Relaxed structures from a DFT study of a neutral Zn atom on Ga's site in H-covered GaN(000-1)

They can include metastable forms and reference structures, such as a clean host or a free molecule. Learned potentials proposed many of the starting structures, and made any amorphous part.

A slab (Ga59H27N63Zn, net moment 1 μB), relaxed in r2SCAN+rVV10 with the first 45 atoms held:
150
Lattice="11.0051 0 0 -5.5026 9.5307 0 0 0 27.5" pbc="T T F"
H 3.243 0.852 6
H 8.646 2.382 6
H -0.883 3.12 6
H -2.26 4.028 6
H 3.143 5.559 6
H 4.619 6.297 6
H 3.243 7.205 6
H -2.359 8.736 6
H -0.883 9.474 6
N 3.668 0 6.337
N -1.834 3.177 6.337
N 3.668 6.354 6.337
H 9.171 0 6.707
H 0.917 1.588 6.707
H 6.42 1.588 6.707
H 3.668 3.177 6.707
H 0.917 4.765 6.707
H 6.42 4.765 6.707
H -1.834 6.354 6.707
H -4.585 7.942 6.707
H 0.917 7.942 6.707
Ga 3.668 0 8.277
Ga 9.171 0 8.277
Ga 0.917 1.588 8.277
Ga 6.42 1.588 8.277
Ga -1.834 3.177 8.277
Ga 3.668 3.177 8.277
Ga 0.917 4.765 8.277
Ga 6.42 4.765 8.277
Ga -1.834 6.354 8.277
Ga 3.668 6.354 8.277
Ga -4.585 7.942 8.277
Ga 0.917 7.942 8.277
N 1.834 0 8.915
N 7.337 0 8.915
N -0.917 1.588 8.915
N 4.586 1.588 8.915
N 1.834 3.177 8.915
N 7.337 3.177 8.915
N -0.917 4.765 8.915
N 4.585 4.765 8.915
N -3.668 6.354 8.915
N 1.834 6.354 8.915
N -0.917 7.942 8.915
N 4.585 7.942 8.915
Ga -3.669 6.353 10.85
Ga 1.836 0.001 10.862
Ga 7.337 0 10.85
Ga -0.918 1.592 10.863
Ga 4.585 1.587 10.862
Ga 1.833 3.177 10.851
Ga 7.34 3.177 10.862
Ga -0.918 4.762 10.862
Ga 4.584 4.768 10.862
Ga 1.836 6.353 10.862
Ga -0.918 7.944 10.862
Ga 4.583 7.94 10.862
N 3.669 0 11.508
N 9.172 0 11.504
N 0.917 1.588 11.508
N 6.42 1.59 11.506
N -1.834 3.177 11.513
N 3.669 3.177 11.504
N 0.916 4.767 11.507
N 6.419 4.764 11.506
N -1.833 6.353 11.503
N 3.668 6.354 11.512
N -4.586 7.943 11.503
N 0.917 7.941 11.506
Ga 3.667 0 13.448
Ga 9.171 0.004 13.446
Ga 6.422 1.591 13.449
Ga 3.665 3.179 13.446
Ga 6.419 4.761 13.448
Ga -1.832 6.351 13.443
Ga -4.585 7.943 13.443
Ga 0.921 7.941 13.448
Ga 0.917 1.589 13.454
Ga 9.17 3.176 13.457
Ga 0.918 4.766 13.451
Ga 3.665 6.353 13.454
N 7.338 0.001 14.094
N 4.584 1.59 14.094
N 10.085 1.588 14.097
N 1.836 3.179 14.096
N 7.336 3.177 14.104
N -0.917 4.766 14.1
N 4.585 4.765 14.095
N -3.667 6.353 14.088
N 1.834 6.354 14.104
N -0.917 7.941 14.089
N 4.585 7.944 14.094
N -3.666 9.526 14.092
Ga 1.827 0.013 16.039
Ga 7.328 0.004 16.035
Ga -0.904 1.596 16.048
Ga 4.593 1.595 16.031
Ga 1.821 3.17 16.047
Ga -0.907 4.749 16.044
Ga 4.587 4.774 16.036
Ga 7.333 6.346 16.022
Ga -0.908 7.942 16.023
Ga 4.577 7.94 16.031
Ga 7.342 3.177 16.054
Ga 1.832 6.349 16.054
N 3.678 -0.001 16.676
N 9.168 0.001 16.695
N 0.92 1.584 16.661
N 6.414 1.584 16.692
N -1.828 3.176 16.701
N 3.669 3.18 16.695
N 0.915 4.76 16.702
N 6.416 4.775 16.684
N -1.835 6.355 16.686
N 3.675 6.357 16.691
N 6.416 7.934 16.676
N 0.911 7.95 16.684
Ga 3.673 0.002 18.602
Ga 9.168 0.025 18.616
Ga 6.463 1.665 18.647
Ga 3.648 3.192 18.616
Ga 6.448 4.696 18.635
Ga -1.831 6.348 18.6
Ga 3.581 6.355 18.647
Ga 0.963 7.883 18.635
Ga 6.416 7.939 18.602
Zn 0.899 1.62 18.682
Ga 9.088 3.173 18.666
Ga 0.962 4.835 18.666
N -3.651 9.501 19.11
N 7.316 0.003 19.225
N 4.585 1.593 19.23
N -0.92 4.771 19.235
N 4.593 4.785 19.225
N 7.335 6.348 19.229
N -0.911 7.941 19.229
N 4.582 7.945 19.23
N 10.008 1.598 19.29
N 7.32 3.191 19.293
N 1.866 3.251 19.29
N 1.83 6.375 19.293
H 7.338 0.001 20.244
H 4.585 1.604 20.25
H 4.584 4.765 20.244
H 7.343 6.33 20.248
H -0.899 7.925 20.248
H 4.573 7.951 20.25
H 9.953 1.594 20.306
H 1.898 3.297 20.307
H -0.929 4.785 20.255

A slab (Ga59H27N63Zn, net moment 1 μB), relaxed in r2SCAN+rVV10 with the first 45 atoms held:
150
Lattice="11.0051 0 0 -5.5026 9.5307 0 0 0 27.5" pbc="T T F"
H 3.243 0.852 6
H 8.646 2.382 6
H -0.883 3.12 6
H -2.26 4.028 6
H 3.143 5.559 6
H 4.619 6.297 6
H 3.243 7.205 6
H -2.359 8.736 6
H -0.883 9.474 6
N 3.668 0 6.337
N -1.834 3.177 6.337
N 3.668 6.354 6.337
H 9.171 0 6.707
H 0.917 1.588 6.707
H 6.42 1.588 6.707
H 3.668 3.177 6.707
H 0.917 4.765 6.707
H 6.42 4.765 6.707
H -1.834 6.354 6.707
H -4.585 7.942 6.707
H 0.917 7.942 6.707
Ga 3.668 0 8.277
Ga 9.171 0 8.277
Ga 0.917 1.588 8.277
Ga 6.42 1.588 8.277
Ga -1.834 3.177 8.277
Ga 3.668 3.177 8.277
Ga 0.917 4.765 8.277
Ga 6.42 4.765 8.277
Ga -1.834 6.354 8.277
Ga 3.668 6.354 8.277
Ga -4.585 7.942 8.277
Ga 0.917 7.942 8.277
N 1.834 0 8.915
N 7.337 0 8.915
N -0.917 1.588 8.915
N 4.586 1.588 8.915
N 1.834 3.177 8.915
N 7.337 3.177 8.915
N -0.917 4.765 8.915
N 4.585 4.765 8.915
N -3.668 6.354 8.915
N 1.834 6.354 8.915
N -0.917 7.942 8.915
N 4.585 7.942 8.915
Ga 1.837 0 10.862
Ga 7.336 0.001 10.85
Ga -0.918 1.591 10.863
Ga 4.584 1.587 10.864
Ga 1.835 3.176 10.852
Ga 7.34 3.177 10.862
Ga -0.919 4.763 10.862
Ga 4.584 4.766 10.864
Ga -3.669 6.354 10.851
Ga 1.837 6.354 10.861
Ga -0.919 7.945 10.862
Ga 4.585 7.94 10.862
N 3.667 -0.001 11.511
N 9.172 0 11.504
N 0.916 1.586 11.505
N 6.421 1.59 11.505
N -1.834 3.177 11.513
N 3.669 3.177 11.507
N 0.916 4.768 11.503
N 6.42 4.764 11.505
N -1.833 6.354 11.504
N 3.667 6.355 11.508
N -4.586 7.943 11.507
N 0.917 7.941 11.505
Ga 9.172 0.001 13.445
Ga 0.918 1.586 13.448
Ga 6.417 1.592 13.449
Ga 0.918 4.763 13.444
Ga 6.421 4.764 13.449
Ga -1.835 6.354 13.445
Ga 3.67 6.352 13.449
Ga 0.918 7.942 13.446
Ga 3.666 0.004 13.454
Ga 3.669 3.176 13.455
Ga 9.166 3.175 13.456
Ga -4.581 7.946 13.451
N 1.834 0.001 14.107
N 4.589 1.584 14.092
N 10.087 1.586 14.095
N 1.828 3.178 14.087
N 7.335 3.177 14.107
N -0.917 4.767 14.093
N 4.588 4.771 14.088
N -3.667 6.354 14.094
N 1.834 6.353 14.1
N -0.916 7.94 14.093
N 4.585 7.943 14.093
N 1.835 9.53 14.092
Ga 7.331 0.019 16.027
Ga -0.903 1.601 16.036
Ga 4.582 1.596 16.047
Ga 1.855 3.163 16.036
Ga 4.588 4.74 16.037
Ga -0.922 4.757 16.028
Ga 1.837 6.348 16.038
Ga 7.319 6.348 16.035
Ga 4.596 7.943 16.028
Ga -0.93 7.956 16.028
Ga 1.838 0.006 16.061
Ga 7.329 3.177 16.062
N 3.669 3.176 16.643
N 9.171 0 16.682
N 0.913 1.597 16.701
N 6.416 1.579 16.701
N -1.826 3.178 16.688
N 0.913 4.759 16.686
N 6.414 4.774 16.701
N -1.835 6.354 16.681
N 3.676 6.354 16.686
N 0.915 7.947 16.678
N 6.415 7.936 16.688
N -1.825 9.529 16.7
Ga 9.177 0.009 18.594
Zn 3.674 3.166 18.645
Ga 9.083 3.167 18.641
Ga 0.912 4.718 18.617
Ga 3.713 6.335 18.618
Ga -1.845 6.353 18.594
Ga -4.533 8.013 18.641
Ga 0.901 7.97 18.602
Ga 3.595 0.031 18.665
Ga 0.964 1.53 18.666
Ga 6.431 1.668 18.666
Ga 6.447 4.695 18.667
N 1.835 6.353 19.044
N 10.079 1.588 19.226
N -0.932 4.768 19.228
N -3.663 6.361 19.226
N -0.919 7.929 19.232
N 4.591 7.957 19.228
N 1.847 9.526 19.233
N 4.625 1.521 19.284
N 1.766 3.169 19.29
N 7.341 3.176 19.298
N 4.626 4.82 19.29
N -3.67 9.527 19.294
H 10.065 1.575 20.245
H -0.952 4.763 20.247
H -3.645 6.367 20.246
H 4.605 7.971 20.247
H 7.354 0.012 20.252
H 4.614 1.539 20.302
H 1.764 3.161 20.308
H 4.635 4.817 20.308
H -0.936 7.933 20.251

A slab (Ga59H27N63Zn, net moment 1 μB), relaxed in r2SCAN+rVV10 with the first 45 atoms held:
150
Lattice="11.0051 0 0 -5.5026 9.5307 0 0 0 27.5" pbc="T T F"
H 3.243 0.852 6
H 8.646 2.382 6
H -0.883 3.12 6
H -2.26 4.028 6
H 3.143 5.559 6
H 4.619 6.297 6
H 3.243 7.205 6
H -2.359 8.736 6
H -0.883 9.474 6
N 3.668 0 6.337
N -1.834 3.177 6.337
N 3.668 6.354 6.337
H 9.171 0 6.707
H 0.917 1.588 6.707
H 6.42 1.588 6.707
H 3.668 3.177 6.707
H 0.917 4.765 6.707
H 6.42 4.765 6.707
H -1.834 6.354 6.707
H -4.585 7.942 6.707
H 0.917 7.942 6.707
Ga 3.668 0 8.277
Ga 9.171 0 8.277
Ga 0.917 1.588 8.277
Ga 6.42 1.588 8.277
Ga -1.834 3.177 8.277
Ga 3.668 3.177 8.277
Ga 0.917 4.765 8.277
Ga 6.42 4.765 8.277
Ga -1.834 6.354 8.277
Ga 3.668 6.354 8.277
Ga -4.585 7.942 8.277
Ga 0.917 7.942 8.277
N 1.834 0 8.915
N 7.337 0 8.915
N -0.917 1.588 8.915
N 4.586 1.588 8.915
N 1.834 3.177 8.915
N 7.337 3.177 8.915
N -0.917 4.765 8.915
N 4.585 4.765 8.915
N -3.668 6.354 8.915
N 1.834 6.354 8.915
N -0.917 7.942 8.915
N 4.585 7.942 8.915
Ga 1.836 0 10.863
Ga 7.337 0 10.851
Ga -0.917 1.59 10.863
Ga 4.585 1.586 10.863
Ga 1.834 3.176 10.856
Ga 7.34 3.176 10.863
Ga -0.919 4.763 10.861
Ga 4.585 4.766 10.862
Ga -3.669 6.353 10.851
Ga 1.836 6.354 10.86
Ga -0.919 7.945 10.863
Ga 4.585 7.939 10.863
N 3.668 0 11.513
N 0.914 1.583 11.502
N 6.42 1.589 11.506
N -1.834 3.177 11.515
N 3.674 3.177 11.499
N 0.913 4.772 11.495
N 6.421 4.764 11.506
N -1.834 6.354 11.505
N 3.668 6.353 11.511
N -4.586 7.942 11.506
N 0.916 7.942 11.504
N 3.669 9.529 11.504
Ga 9.174 0 13.444
Ga 6.417 1.59 13.448
Ga 3.656 3.175 13.45
Ga 0.922 4.755 13.443
Ga 6.421 4.76 13.449
Ga -1.834 6.35 13.446
Ga -4.582 7.944 13.449
Ga 0.917 7.938 13.445
Ga 3.663 0.004 13.457
Ga 0.921 1.594 13.455
Ga 9.172 3.172 13.459
Ga 3.668 6.347 13.453
N 1.832 3.182 14.038
N 4.586 1.587 14.1
N 10.086 1.582 14.101
N 7.337 3.174 14.106
N -0.916 4.766 14.101
N 4.589 4.761 14.097
N -3.667 6.351 14.094
N 1.833 6.352 14.098
N -0.919 7.94 14.095
N 4.585 7.939 14.094
N -3.671 9.528 14.107
N 1.835 9.528 14.087
Ga 7.332 0.002 16.02
Ga -0.896 1.588 16.043
Ga 4.588 1.583 16.043
Zn 1.842 3.147 16.034
Ga 4.596 4.739 16.035
Ga -0.914 4.756 16.039
Ga 1.832 6.339 16.036
Ga 7.324 6.347 16.032
Ga -0.927 7.948 16.029
Ga 4.597 7.935 16.028
Ga 1.824 0.005 16.058
Ga 7.339 3.168 16.053
N 0.88 1.534 16.732
N 6.428 1.568 16.695
N -1.825 3.17 16.699
N 3.737 3.168 16.72
N 0.89 4.808 16.723
N 6.427 4.767 16.697
N 3.678 6.344 16.679
N -1.843 6.353 16.691
N 0.912 7.948 16.672
N 6.415 7.919 16.697
N -1.83 9.523 16.701
N 3.658 9.515 16.688
Ga 0.948 1.484 18.647
Ga 6.448 1.644 18.641
Ga 9.083 3.149 18.646
Ga 3.676 3.153 18.602
Ga 0.912 4.731 18.633
Ga 6.461 4.68 18.643
Ga -1.843 6.335 18.599
Ga 3.661 6.333 18.604
Ga 0.917 7.917 18.595
Ga -4.537 7.995 18.643
Ga 3.669 9.522 18.594
Ga -1.923 9.522 18.65
N 1.826 6.327 19.12
N 7.332 6.335 19.238
N -0.917 7.924 19.234
N 4.582 7.924 19.234
N 1.829 9.509 19.234
N 4.588 1.562 19.253
N 10.078 1.571 19.253
N 1.835 3.145 19.253
N 7.33 3.158 19.303
N -0.931 4.742 19.252
N 4.587 4.755 19.252
N -3.668 9.504 19.332
H 4.584 1.571 20.272
H 10.053 1.554 20.272
H 1.851 3.128 20.272
H -0.964 4.745 20.271
H 4.594 4.755 20.271
H -3.653 6.339 20.257
H -0.926 7.919 20.253
H 4.588 7.942 20.253
H 1.839 9.518 20.253

A slab (Ga59H27N63Zn, net moment 1 μB), relaxed in r2SCAN+rVV10 with the first 45 atoms held:
150
Lattice="11.0051 0 0 -5.5026 9.5307 0 0 0 27.5" pbc="T T F"
H 3.243 0.852 6
H 8.646 2.382 6
H -0.883 3.12 6
H -2.26 4.028 6
H 3.143 5.559 6
H 4.619 6.297 6
H 3.243 7.205 6
H -2.359 8.736 6
H -0.883 9.474 6
N 3.668 0 6.337
N -1.834 3.177 6.337
N 3.668 6.354 6.337
H 9.171 0 6.707
H 0.917 1.588 6.707
H 6.42 1.588 6.707
H 3.668 3.177 6.707
H 0.917 4.765 6.707
H 6.42 4.765 6.707
H -1.834 6.354 6.707
H -4.585 7.942 6.707
H 0.917 7.942 6.707
Ga 3.668 0 8.277
Ga 9.171 0 8.277
Ga 0.917 1.588 8.277
Ga 6.42 1.588 8.277
Ga -1.834 3.177 8.277
Ga 3.668 3.177 8.277
Ga 0.917 4.765 8.277
Ga 6.42 4.765 8.277
Ga -1.834 6.354 8.277
Ga 3.668 6.354 8.277
Ga -4.585 7.942 8.277
Ga 0.917 7.942 8.277
N 1.834 0 8.915
N 7.337 0 8.915
N -0.917 1.588 8.915
N 4.586 1.588 8.915
N 1.834 3.177 8.915
N 7.337 3.177 8.915
N -0.917 4.765 8.915
N 4.585 4.765 8.915
N -3.668 6.354 8.915
N 1.834 6.354 8.915
N -0.917 7.942 8.915
N 4.585 7.942 8.915
Ga 1.833 3.177 10.849
Ga 7.335 6.354 10.849
Ga 1.837 0 10.868
Ga 7.338 0 10.851
Ga -0.918 1.592 10.861
Ga 4.585 1.585 10.861
Ga 7.339 3.177 10.863
Ga -0.919 4.764 10.863
Ga 4.584 4.767 10.863
Ga 1.837 6.354 10.863
Ga -0.918 7.946 10.861
Ga 4.585 7.939 10.861
N 3.676 0 11.503
N 9.172 0 11.507
N 0.913 1.594 11.497
N 6.421 1.59 11.507
N -1.835 3.178 11.513
N 3.669 3.176 11.507
N 0.916 4.768 11.507
N 6.418 4.763 11.507
N -1.833 6.354 11.507
N 3.667 6.353 11.513
N 0.918 7.941 11.507
N 6.415 7.937 11.497
Ga 9.175 0 13.449
Ga 0.925 1.575 13.445
Ga 6.42 1.589 13.448
Ga 3.666 3.174 13.449
Ga 0.917 4.766 13.448
Ga 6.42 4.765 13.448
Ga -1.836 6.357 13.449
Ga 0.917 7.942 13.448
Ga -4.578 7.956 13.445
Ga 3.653 0 13.451
Ga -1.835 3.177 13.454
Ga 3.668 6.354 13.453
N 1.834 0 14.035
N 7.339 0 14.1
N -0.918 1.589 14.1
N 4.587 1.589 14.1
N 1.833 3.178 14.098
N 7.336 3.177 14.102
N -0.918 4.768 14.101
N 4.585 4.763 14.101
N 1.834 6.354 14.102
N 7.336 6.353 14.097
N -0.915 7.942 14.1
N 4.585 7.941 14.099
Zn 1.834 0 16.026
Ga 7.327 0 16.037
Ga -0.911 1.599 16.035
Ga 4.592 1.578 16.035
Ga 1.822 3.177 16.034
Ga 7.336 3.177 16.044
Ga -0.912 4.757 16.038
Ga 4.591 4.774 16.038
Ga 1.834 6.354 16.044
Ga 7.324 6.354 16.033
Ga 4.592 7.932 16.035
Ga -0.911 7.952 16.035
N 3.743 0 16.719
N 9.171 0 16.698
N 6.426 1.588 16.699
N 0.88 1.654 16.719
N -1.837 3.183 16.699
N 3.668 3.176 16.698
N 0.914 4.771 16.699
N 6.416 4.76 16.699
N 3.665 6.348 16.699
N -1.835 6.355 16.698
N 0.924 7.943 16.699
N 6.382 7.877 16.718
Ga 3.704 0.001 18.604
Ga 9.165 0 18.604
Ga 0.9 1.62 18.605
Ga 6.469 1.661 18.642
Ga 3.671 3.183 18.605
Ga 9.084 3.185 18.642
Ga 6.457 4.688 18.642
Ga 0.954 4.845 18.642
Ga -1.831 6.349 18.604
Ga 3.582 6.347 18.642
Ga 0.967 7.871 18.642
Ga 6.403 7.913 18.602
N 1.835 0.001 19.078
N 7.331 0.001 19.239
N -0.914 4.761 19.239
N 4.588 4.771 19.239
N 4.593 1.597 19.262
N 10.077 1.591 19.262
N 1.838 3.188 19.262
N 7.337 3.178 19.316
N 7.34 6.344 19.262
N 1.834 6.354 19.316
N -0.909 7.934 19.262
N 4.575 7.941 19.261
H 7.349 0 20.258
H 4.609 1.625 20.28
H 10.045 1.591 20.28
H 1.854 3.216 20.281
H -0.923 4.776 20.258
H 4.58 4.756 20.258
H 7.356 6.317 20.28
H -0.894 7.906 20.28
H 4.544 7.941 20.279

A slab (Ga59H27N63Zn, net moment 0.9 μB), relaxed in r2SCAN+rVV10 with the first 45 atoms held:
150
Lattice="11.0051 0 0 -5.5026 9.5307 0 0 0 27.5" pbc="T T F"
H 3.243 0.852 6
H 8.646 2.382 6
H -0.883 3.12 6
H -2.26 4.028 6
H 3.143 5.559 6
H 4.619 6.297 6
H 3.243 7.205 6
H -2.359 8.736 6
H -0.883 9.474 6
N 3.668 0 6.337
N -1.834 3.177 6.337
N 3.668 6.354 6.337
H 9.171 0 6.707
H 0.917 1.588 6.707
H 6.42 1.588 6.707
H 3.668 3.177 6.707
H 0.917 4.765 6.707
H 6.42 4.765 6.707
H -1.834 6.354 6.707
H -4.585 7.942 6.707
H 0.917 7.942 6.707
Ga 3.668 0 8.277
Ga 9.171 0 8.277
Ga 0.917 1.588 8.277
Ga 6.42 1.588 8.277
Ga -1.834 3.177 8.277
Ga 3.668 3.177 8.277
Ga 0.917 4.765 8.277
Ga 6.42 4.765 8.277
Ga -1.834 6.354 8.277
Ga 3.668 6.354 8.277
Ga -4.585 7.942 8.277
Ga 0.917 7.942 8.277
N 1.834 0 8.915
N 7.337 0 8.915
N -0.917 1.588 8.915
N 4.586 1.588 8.915
N 1.834 3.177 8.915
N 7.337 3.177 8.915
N -0.917 4.765 8.915
N 4.585 4.765 8.915
N -3.668 6.354 8.915
N 1.834 6.354 8.915
N -0.917 7.942 8.915
N 4.585 7.942 8.915
Ga 1.838 0.004 10.865
Ga 7.336 0.001 10.851
Ga -0.918 1.593 10.864
Ga 4.582 1.594 10.869
Ga 1.841 3.18 10.858
Ga 7.337 3.177 10.865
Ga -0.918 4.763 10.864
Ga 4.58 4.762 10.868
Ga 1.837 6.352 10.865
Ga 7.335 6.354 10.851
Ga -0.919 7.947 10.863
Ga 4.584 7.939 10.863
N 3.669 3.176 11.45
N 9.172 0 11.503
N 0.915 1.587 11.508
N 6.421 1.587 11.508
N 9.17 3.177 11.513
N 0.913 4.767 11.508
N 6.42 4.765 11.507
N -1.835 6.354 11.503
N 3.667 6.355 11.513
N -4.586 7.944 11.507
N 0.916 7.94 11.508
N -1.835 9.529 11.513
Ga -1.838 6.352 13.444
Ga 3.666 9.528 13.444
Ga 3.67 0.006 13.459
Ga 0.919 1.595 13.454
Ga 6.411 1.583 13.454
Zn 3.661 3.17 13.453
Ga 9.165 3.175 13.457
Ga 0.914 4.757 13.456
Ga 6.41 4.76 13.453
Ga 3.666 6.346 13.458
Ga -4.587 7.944 13.451
Ga 0.915 7.938 13.452
N 1.832 0 14.106
N 4.616 1.538 14.117
N 10.08 1.582 14.096
N 1.772 3.18 14.118
N 7.334 3.174 14.105
N -0.931 4.771 14.097
N 4.613 4.816 14.119
N -3.665 6.358 14.095
N 1.83 6.352 14.106
N -0.921 7.933 14.096
N 4.585 7.949 14.096
N 1.843 9.523 14.095
Ga 7.325 0.002 16.033
Ga -0.912 1.596 16.035
Ga 4.589 1.58 16.029
Ga 1.819 3.178 16.029
Ga -0.913 4.759 16.035
Ga 4.587 4.774 16.033
Ga 7.324 6.352 16.034
Ga 4.586 7.932 16.035
Ga -0.917 7.952 16.035
Ga 1.832 0.002 16.054
Ga 7.333 3.176 16.053
Ga 1.831 6.353 16.054
N 9.169 0 16.691
N 0.91 1.592 16.702
N 6.417 1.583 16.701
N -1.828 3.177 16.693
N 3.665 3.177 16.692
N 0.909 4.764 16.703
N 6.417 4.771 16.701
N -1.838 6.354 16.691
N 3.67 6.357 16.701
N 6.413 7.935 16.693
N 0.91 7.95 16.693
N -1.832 9.529 16.701
Ga 9.168 0 18.604
Ga 3.665 3.177 18.603
Ga 9.096 3.177 18.644
Ga -1.838 6.354 18.604
Ga 0.95 7.88 18.644
Ga -4.552 8.006 18.644
Ga 3.593 0 18.651
Ga 0.95 1.526 18.652
Ga 6.453 1.65 18.651
Ga 6.453 4.703 18.65
Ga 0.949 4.828 18.652
Ga 3.593 6.354 18.651
N 4.583 1.587 19.238
N 10.085 1.59 19.235
N 1.829 3.177 19.238
N -0.921 4.763 19.236
N 4.583 4.767 19.237
N 7.332 6.355 19.235
N -0.918 7.943 19.235
N 4.585 7.941 19.235
N 1.83 9.529 19.236
N 7.335 3.177 19.284
N 1.83 6.355 19.285
N -3.672 9.53 19.287
H 4.572 1.605 20.257
H 10.071 1.575 20.255
H 1.85 3.177 20.258
H 4.573 4.749 20.256
H -0.935 4.778 20.255
H -3.654 6.359 20.255
H -0.925 7.924 20.254
H 4.578 7.96 20.254
H 1.849 9.525 20.255

A slab (Ga59H27N63Zn), relaxed in r2SCAN+rVV10 with the first 45 atoms held:
150
Lattice="11.0051 0 0 -5.5026 9.5307 0 0 0 27.5" pbc="T T F"
H 3.243 0.852 6
H 8.646 2.382 6
H -0.883 3.12 6
H -2.26 4.028 6
H 3.143 5.559 6
H 4.619 6.297 6
H 3.243 7.205 6
H -2.359 8.736 6
H -0.883 9.474 6
N 3.668 0 6.337
N -1.834 3.177 6.337
N 3.668 6.354 6.337
H 9.171 0 6.707
H 0.917 1.588 6.707
H 6.42 1.588 6.707
H 3.668 3.177 6.707
H 0.917 4.765 6.707
H 6.42 4.765 6.707
H -1.834 6.354 6.707
H -4.585 7.942 6.707
H 0.917 7.942 6.707
Ga 3.668 0 8.277
Ga 9.171 0 8.277
Ga 0.917 1.588 8.277
Ga 6.42 1.588 8.277
Ga -1.834 3.177 8.277
Ga 3.668 3.177 8.277
Ga 0.917 4.765 8.277
Ga 6.42 4.765 8.277
Ga -1.834 6.354 8.277
Ga 3.668 6.354 8.277
Ga -4.585 7.942 8.277
Ga 0.917 7.942 8.277
N 1.834 0 8.915
N 7.337 0 8.915
N -0.917 1.588 8.915
N 4.586 1.588 8.915
N 1.834 3.177 8.915
N 7.337 3.177 8.915
N -0.917 4.765 8.915
N 4.585 4.765 8.915
N -3.668 6.354 8.915
N 1.834 6.354 8.915
N -0.917 7.942 8.915
N 4.585 7.942 8.915
Ga 1.835 0.016 10.866
Ga 7.341 0.004 10.851
Ga -0.903 1.596 10.866
Ga 4.583 1.587 10.866
Ga 1.829 3.168 10.853
Ga 7.342 3.179 10.863
Ga -0.917 4.762 10.865
Ga 4.583 4.769 10.863
Ga -3.667 6.359 10.851
Ga 1.838 6.353 10.863
Ga -0.918 7.948 10.864
Ga 4.588 7.946 10.865
N 9.172 0.001 11.507
N 0.916 1.586 11.456
N 6.419 1.59 11.509
N 3.67 3.178 11.509
N 9.168 3.179 11.515
N 0.917 4.767 11.51
N 6.418 4.766 11.506
N -1.832 6.354 11.508
N 3.669 6.355 11.515
N -4.585 7.944 11.509
N 0.918 7.941 11.506
N -1.831 9.53 11.515
Zn 0.915 1.581 13.448
Ga 6.417 4.763 13.449
Ga 0.919 7.937 13.45
Ga 9.178 0.012 13.452
Ga 6.42 1.589 13.455
Ga 3.658 3.171 13.454
Ga 9.166 3.166 13.463
Ga 0.918 4.755 13.457
Ga -1.834 6.352 13.452
Ga 3.666 6.354 13.459
Ga -4.579 7.957 13.455
Ga -1.844 9.524 13.462
N 4.586 1.588 14.102
N 10.029 1.594 14.123
N 1.866 3.229 14.13
N 7.324 3.184 14.107
N -0.919 4.766 14.102
N 4.589 4.769 14.1
N 1.836 6.358 14.108
N 7.336 6.35 14.096
N -0.905 7.934 14.099
N 4.586 7.945 14.099
N -3.633 9.483 14.133
N 1.832 9.526 14.096
Ga 7.333 0.003 16.039
Ga -0.911 1.603 16.034
Ga 4.593 1.583 16.045
Ga 1.829 3.182 16.042
Ga -0.91 4.76 16.044
Ga 4.592 4.775 16.042
Ga 7.327 6.361 16.039
Ga 4.594 7.94 16.042
Ga -0.91 7.957 16.04
Ga 1.84 0.004 16.052
Ga 7.342 3.182 16.058
Ga 1.835 6.355 16.06
N 3.684 0.005 16.707
N 9.173 0.001 16.699
N 0.916 1.6 16.702
N 6.422 1.586 16.695
N -1.826 3.185 16.706
N 3.676 3.18 16.703
N 0.913 4.766 16.708
N 6.418 4.777 16.697
N -1.833 6.36 16.691
N 3.678 6.357 16.695
N 6.416 7.939 16.703
N 0.917 7.952 16.696
Ga 9.174 0.003 18.612
Ga 3.672 3.18 18.616
Ga -1.832 6.358 18.607
Ga 3.597 0.004 18.659
Ga 0.957 1.527 18.653
Ga 6.46 1.658 18.652
Ga 9.097 3.182 18.658
Ga 6.46 4.704 18.653
Ga 0.956 4.835 18.661
Ga 3.595 6.358 18.652
Ga 0.958 7.88 18.652
Ga -4.545 8.012 18.656
N 7.336 0.004 19.236
N -0.914 1.594 19.24
N 4.591 1.59 19.242
N 1.834 3.18 19.241
N -0.915 4.769 19.242
N 4.59 4.773 19.237
N -3.668 6.357 19.236
N -0.912 7.946 19.237
N 4.589 7.943 19.239
N 1.837 0.004 19.296
N 7.337 3.181 19.294
N 1.838 6.359 19.297
H 7.352 0.004 20.256
H 4.588 1.607 20.262
H 10.082 1.576 20.259
H 1.853 3.177 20.261
H -0.929 4.79 20.261
H 4.582 4.761 20.257
H -3.646 6.355 20.256
H -0.919 7.924 20.257
H 4.577 7.957 20.258
